Calculated properties

With ωB97X-D3(BJ), we obtain for the transition state of the gas-phase ligand exchange ReF6 + BCl3 → ReClF5 + BCl2F (doublet path, step 2 of 2) a distance between the B and F atoms that become bonded in the reaction of 1.43 Å and a Mayer bond order of the B–F bond formed in the reaction of 0.84.